DFT results

We ran HSE06 on r2SCAN geometries on a Zn atom (neighbours O at 1.95, 1.95, 1.99 and 2.03 Å; nearest metal Ga at 2.93 Å; 2.83 Å from the defect) at interstitial H (charge 0; as H on metal; nearest metals Zn at 1.8 Å, Zn at 1.9 Å, Zn at 2.8 Å, Zn at 3.1 Å and Ga at 3.3 Å) in gallium zinc oxide (amorphous, 2 Ga per 1 Zn) (remark: a learned potential made the glass; this form is never the stable one in HSE06) and found that its net s spin on the atom (in its PAW sphere) is -0.001 electrons, its net p spin on the atom (in its PAW sphere) is -0.001 electrons and its net d spin on the atom (in its PAW sphere) is 0.001 electrons.

When oxygen vacancy near the a-HfO$_{2}$/a-In$_{3}$GaZn$_{2}$O$_{8}$ interface (0.7 Å from interface 2 in a-In$_{3}$GaZn$_{2}$O$_{8}$, coordinated by 1 Hf and 3 In) is calculated with TASK (remark: one site in one model; a metastable level in HSE06; the glass itself may hold the carrier; the same calculation in HSE06 missed its lab check), the transition level above valence band of amorphous In3GaZn2O8 (+1/0) is 1.44 eV.

We ran r2SCAN ΔSCF on r2SCAN+rVV10 geometries on a Cl atom (bonded to P; one of 3 alike) of intact adsorbed PCl3 on clean NiAl(110) slab (adsorption density 1.08 nm⁻²) (remark: its lab check passed, but had no case like this; at best metastable, as a reacted form is lower) and found that its core-level Cl 2p3/2 binding energy (from the Fermi level, calibrated to one measured line) is 199.11 eV.

We ran B2GP-PLYP-D3(BJ)//ωB97X-D3(BJ) on the O⁻ + TaF$_{2}$⁺ ion-pair channel of gas-phase TaOF$_{2}$ under electron impact (remark: not checked against measurements) and found that its thermochemical threshold energy at 0 K is 14.81 eV.

When a Ga atom (neighbours O at 1.83, 1.85, 1.86 and 1.88 Å; nearest metal Zn at 2.83 Å; 2.54 Å from the defect) at interstitial H (charge 0; as H on metal; nearest metals Zn at 1.8 Å, Ga at 2.5 Å, Ga at 2.6 Å, Ga at 2.8 Å and Zn at 2.9 Å) in amorphous InGaZnO$_{4}$ (a-InGaZnO$_{4}$) is calculated with r2SCAN (remark: a learned potential made the glass; the structure isn't a minimum in HSE06; this form is never the stable one in HSE06), the net s spin on the atom (in its PAW sphere) is -0.002 electrons, the net p spin on the atom (in its PAW sphere) is -0.003 electrons and the net d spin on the atom (in its PAW sphere) is 0.000 electrons.

We ran HSE06 ΔSCF on r2SCAN geometries on an O atom (neighbours Ga at 1.82 Å (which has 3 O), Ga at 1.89 Å (4 O), Zn at 1.93 Å (3 O); 2.92 Å from the defect) at an O vacancy (charge +2; the missing O was bonded to 2 Ga and 2 Zn; nearest metals Ga at 2.5 Å, Zn at 2.6 Å, Zn at 3.0 Å, Ga at 3.1 Å and Zn at 3.1 Å) in gallium zinc oxide (amorphous, 1 Ga per 1 Zn) (remark: not checked against measurements; a learned potential made the glass; without the cell's charged background, about 0.2 eV higher per unit of positive charge) and found that its core-level O 1s binding-energy shift (relative to its element's mean in the defect-free film) is 1.18 eV.

When interstitial As in Ta3N5 [Cmcm] is calculated with r2SCAN, the Bader charge of the As atom (defect charge +3) is 1.40 e, the Bader charge of the As atom (defect charge +1) is 0.61 e and the Bader charge of the As atom (defect charge -1) is -0.21 e.

We ran DD-r2SCAN on the Mg$_{Hf}$ defect in monoclinic hafnia [P2$_{1}$/c] (total spin moment of 1 μB in the -1 charge state and 0 μB in the -2 charge state) (remark: one charge is never the lowest (negative U); from an extrapolated curve; such values missed their lab check) and found that its relaxation energy (charge -1, from the geometry of charge -2) is 1.31 eV and its Huang Rhys factor (charge -1, from the geometry of charge -2) is 38.

We ran RPBE on atomic O adsorbed on W(110), with half a layer of O in threefold hollows (2×1) (0.88/nm² coverage) (remark: a bond of the surface opens) and found that its shortest bond from adsorbate O to surface W is 2.06 Å.

When C$_{2}$H$_{4}$/TaSi$_{2}$(10$\bar{1}$2) (Si-terminated) is calculated with rev-vdW-DF2 (remark: this method missed its lab check), the adsorption energy (negative if bound) is -1.06 eV and the formation energy (against CH4(g) and H2(g)) is 1.30 eV.

When t-phase HfO$_{2}$ (P42/nmc) with 3.12% Sr (cation-site basis) and 1.56% compensating O vacancies (O-site basis) (epitaxially strained to the (001) plane of the polar phase at -3% biaxial strain, in its own lowest-energy orientation, single Hf$_{31}$SrO$_{63}$ SQS) is calculated with HSE06 on r2SCAN+rVV10 geometries (remark: not checked against measurements; the tetragonal cell is distorted, and is tetragonal only on average), the highest filled level relative to the polar Pca21 film's (aligned at the anions) is -0.01 eV and the lowest empty level relative to the polar Pca21 film's (aligned at the anions) is 0.42 eV.

When the reaction CH2CHCHCHCHCHCC* + O* → CHCHCHCHCHCHCC* + OH* on Cu(111) is calculated with harmonic transition-state theory on optB88-vdW//rev-vdW-DF2 (remark: the same calculation in rev-vdW-DF2 missed its lab check on barriers), the log10 of the forward rate constant in s⁻¹ (200 °C, per site at unit coverages) is 2.7, the log10 of the forward rate constant in s⁻¹ (300 °C, per site at unit coverages) is 4.4, the log10 of the forward rate constant in s⁻¹ (400 °C, per site at unit coverages) is 5.7 and the log10 of the backward rate constant in s⁻¹ (300 °C, per site at unit coverages) is 6.4.

We ran RPBE ΔSCF on r2SCAN+rVV10 geometries on a surface Mo atom (bonded to H, 2 O and 10 Mo; 1.1 Å below the adsorbate-free surface's top heavy atom) beside reacted SiH4 (split into SiH3 (on O) and H (on Mo)) on half-monolayer (2×1) phase of O in triply coordinated sites on Mo(110) (adsorption density 0.89 nm⁻²) (remark: its lab check passed, but had no case like this; other products may be lower) and found that its core-level Mo 3d5/2 binding energy (from the Fermi level, calibrated to one measured line) is 228.13 eV and its core-level Mo 3d5/2 binding-energy shift (relative to the substrate's own line) is 0.24 eV.

We ran r2SCAN on one H trapped in an O vacancy in amorphous Ga$_{2}$O$_{3}$ (H sitting 1.56 Å from the Ga it is bonded to, first O neighbour of H at 2.52 Å, defect in the -1 charge state) (remark: a learned potential made the glass; this method's wavenumbers just missed their lab check) and found that its highest harmonic wavenumber of H is 1893 cm-1 and its Bader charge of H is -0.41 e.

When Si on Al's site at the intrinsic stacking fault on (111) in AlP [F-43m] (charge +1, relative to its site in the bulk on the polar fault's lower-energy side) is calculated with r2SCAN (VASP) (remark: not checked against measurements; uncertain by about 0.005 eV from the potential step across the fault), the site energy (0.4 Å from the fault's middle towards the cation face, in hexagonal stacking) is 0.056 eV, the site energy (2.8 Å from the fault's middle towards the anion face, in hexagonal stacking) is 0.082 eV, the site energy (3.6 Å from the fault's middle towards the cation face, in cubic stacking) is 0.010 eV, the site energy (5.9 Å from the fault's middle towards the anion face, in cubic stacking) is 0.070 eV and the site energy (9.9 Å from the fault's middle towards the cation face, in cubic stacking) is 0.000 eV.

We ran r2SCAN+rVV10 on Te-doped polar orthorhombic ZrO$_{2}$ (Pca2₁) with Te on 6.25% of cation sites (zero stress, one Zr$_{30}$Te$_{2}$O$_{64}$ SQS supercell, coherent switching path through the t-phase) (remark: this method missed its lab check; real films switch at far lower fields) and found that its intrinsic coercive field from the path's steepest slope (forward) is 16.9 MV/cm and its intrinsic coercive field from the path's steepest slope (backward) is 17.7 MV/cm.

We ran transition-state theory on ωB97M-V//PBE0-D3(BJ) on the gas-phase reaction FeCp2 + NH3 → FeCp(NH2) + CpH (remark: not checked against measurements; unsure, as CCSD(T) disagrees; spin-contaminated; the products need a change of spin; the barrier from the reactants' complex may be much higher) and found that its log10 of the rate per molecule in s⁻¹ under 100 Pa of the co-reactant (200 °C) is -21.8, its log10 of the rate per molecule in s⁻¹ under 100 Pa of the co-reactant (300 °C) is -17.3 and its log10 of the rate per molecule in s⁻¹ under 100 Pa of the co-reactant (400 °C) is -14.0.

We ran r2SCAN on a Zn atom (neighbours O at 1.93, 1.97 and 2.20 Å; H at 1.59 Å; nearest metal Zn at 2.78 Å; 1.59 Å from the defect) at an O vacancy holding one H (charge -1; as H on metal; the missing O was bonded to 2 In and 1 Zn; nearest metals In at 1.6 Å, In at 1.8 Å, Zn at 2.3 Å, In at 3.2 Å and In at 3.3 Å) in amorphous In-Zn oxide (In:Zn = 1:1) (remark: such values missed their lab check; a learned potential made the glass; the structure isn't a minimum in HSE06; it may ionize in a larger cell; metals trap two of the electrons, and in HSE06 such forms are almost never as stable as charge +1) and found that its quadrupole coupling C_Q of ⁶⁷Zn is 33.4 MHz and its field-gradient asymmetry η is 0.48.

We ran ωB97M-V//ωB97X-D3(BJ) on Cl⁻ formation from gas-phase BCl$_{2}$(AsH$_{3}$)⁻ by neutral loss of BCl(AsH$_{3}$) (remark: not checked against measurements; a ligand is only loosely held, with no true bond) and found that its dissociation energy at 0 K is 1.42 eV.

When a Si atom (bonded to 3 O at 1.65 to 1.68 Å; 1.6 Å from the defect's centre; 3.3 Å into the amorphous SiO2 from the interface) at an O vacancy (charge -1; spin moment 1 μB; 3.1 Å into the amorphous SiO2 from the interface) in a stack of amorphous SiO$_{2}$ with an amorphous HfO$_{2}$ overlayer is calculated with r2SCAN ΔSCF on HSE06 geometries (remark: atoms' shifts narrowly missed their lab check; one small model of the interface; the mean of any spin-split line; the frozen core made Si's shifts 12% too large in test molecules), the core-level Si 2p binding-energy shift (relative to the same atom without the defect) is -2.55 eV.

We ran ωB97X-D3(BJ) on gaseous TiFCl2⁻ (triplet, anion of: dichlorofluorotitanium) and found that its Hirshfeld charge on the Ti atom is 0.17 e, its Hirshfeld charge on the F atom is -0.35 e, its Hirshfeld charge on each Cl atom is -0.41 e, its Hirshfeld spin population on the Ti atom is 1.89, its Hirshfeld spin population on the F atom is 0.01 and its Hirshfeld spin population on each Cl atom is 0.05.

We ran HSE06 + Boltzmann transport with a constant relaxation time on In$_{2}$PdCa [Cmcm] (r2SCAN-relaxed structure, a < c < b) (remark: the same calculation in r2SCAN missed its lab check on Hall coefficients for a constant mean free path; a component's sign depends on the scattering that is assumed) and found that its ordinary weak-field Hall coefficient at 295 K (negative if electron-like) (field along a) is -0.771 ×10⁻¹⁰ m³/C, its ordinary weak-field Hall coefficient at 295 K (negative if electron-like) (field along b) is 2.44 ×10⁻¹⁰ m³/C, its ordinary weak-field Hall coefficient at 295 K (negative if electron-like) (field along c) is 1.39 ×10⁻¹⁰ m³/C and its ordinary weak-field Hall coefficient at 295 K (negative if electron-like) (averaged over directions) is 1.02 ×10⁻¹⁰ m³/C.

We ran r2SCAN + a Boltzmann size-effect model on Ni$_{2}$CaGe$_{2}$ [I4/mmm] ((111) single crystal, transport along [1$\bar{1}$0], fully diffuse surface scattering (p = 0)) (remark: not checked against measurements; its bulk resistivity comes from a calculation that missed its lab check) and found that its thin-film resistivity at 295 K (5 nm thick) is 27.8 μΩ cm, its thin-film resistivity at 295 K (10 nm thick) is 23.5 μΩ cm and its thin-film resistivity at 295 K (20 nm thick) is 21.3 μΩ cm.

When a Si dangling bond (backed by three O) near the interface of nitrided SiO2 on Si0.75Ge0.25(110) strained to Si (6.1 Å into the amorphous SiO2 from interface 1, total charge 0, reaction: Si• + H2 → Si-H + H) is calculated with RPBE (remark: one path at one site in one model; the same calculation in HSE06 missed its lab check), the energy of the initial state relative to the neutral dangling bond alone and H2 in the gas is 0.14 eV, the energy of the transition state relative to the neutral dangling bond alone and H2 in the gas is 0.70 eV, the energy of the final state relative to the neutral dangling bond alone and H2 in the gas is 0.68 eV and the reaction energy from separated reactants to separated products is 0.55 eV.

When the [11$\bar{2}$]-oriented open step edge on the (111) face of rhodium metal [Fm$\bar{3}$m] (obtained from the unreconstructed stepped (243) surface with single-layer steps and 8.0 Å terraces) is calculated with RPBE on rescaled PBEsol geometries (remark: the same calculation in r2SCAN+rVV10 missed its lab check), the step formation energy per period is 846 meV and the step formation energy per length is 179.5 meV/Å.

When the (Va$_{Al}$–Ge$_{Al}$) defect complex in w-aluminum nitride (lowest-energy state along the hop path) is calculated with PBEsol (remark: a rival form or path lies close; not checked against measurements), the relaxation volume (charge -2, Fermi level at the valence band top) is 5.2 Å³ and the relaxation volume (charge -2, Fermi level at the conduction band bottom) is -8.0 Å³.

We ran RPBE on r2SCAN+rVV10 geometries on single Sb atom on suspended single-layer 1H-WS$_{2}$ with one V_S in the top face (remark: not checked against measurements) and found that its barrier to pass through the sheet from where it lands (from above) is 7.88 eV and its barrier to pass through the sheet from where it lands (from below) is 5.72 eV.

When NiPdTe [Pnma] (r2SCAN structure, axes b < c < a) is calculated with r2SCAN + SOC, the ballistic conductance per area (across the (111) plane) is 0.484 ×10¹⁵ S/m².

We ran ωB97X-D3(BJ) on the reactant complex of the gas-phase reaction Ru(cyclo[CHCHCHCHN])(EtCp) + SiF(OSiH3)3 → Ru(EtCp)F + Si(OSiH3)3(cyclo[NCHCHCHCH]) (singlet; second reactant: a molecular model of a fluoride; surface modeled: silica) and found that its Ru-N distance (bond that the reaction breaks) is 2.14 Å, its Ru-N Mayer bond order (bond that the reaction breaks) is 0.34, its Si-F distance (bond that the reaction breaks) is 1.63 Å, its Si-F Mayer bond order (bond that the reaction breaks) is 0.99, its Ru-F distance (bond that the reaction forms) is 3.70 Å and its Ru-F Mayer bond order (bond that the reaction forms) is 0.00.

When gaseous BCl2(SMe2) (name: dichloro(dimethyl sulfide)boron) is calculated with ωB97M-V//ωB97X-D3(BJ) (remark: not checked against measurements), the adiabatic electron affinity (the anion is in loosely held pieces) is 1.10 eV.

When AlH(CH3)2F adsorbed on Al/Rh-terminated RhAl(110) is calculated with rev-vdW-DF2 (remark: a pose with a barely broken bond is lower; some starts fell apart, so it may be short-lived), the shortest bond from adsorbate Al to surface Rh is 2.76 Å, the shortest bond from adsorbate Al to surface Al is 3.02 Å, the shortest bond from adsorbate F to surface Al is 1.85 Å, the shortest bond from adsorbate H to surface Rh is 1.64 Å, the Al-C bond length within the adsorbate is 1.97 Å and the Al-F bond length within the adsorbate is 1.85 Å.

We ran PBEsol on Al-doped rutile TiO$_{2}$ with 2 Al replacing Ti and 1 O vacancy per 8 formula units ((101) film, biaxial strain ε = -2%, minimum-energy configuration among those sampled, P1, ideal rutile coordinate system) (remark: not checked against measurements; undoped rutile TiO2 comes out much too soft; includes local shifts around the defects) and found that its mean polar displacement of Ti along a is 0.032 Å, its mean polar displacement of Ti along b is 0.034 Å, its mean polar displacement of Ti along c is 0.046 Å and its ionic polarization from formal charges is 11.6 μC/cm².